Calculated properties

cubic Si<sub>3</sub>As<sub>4</sub> (Fd-3m); PBEsol (remark: doubtful); density of states within about 0.4 eV of the Fermi level 0.428 states/eV per atom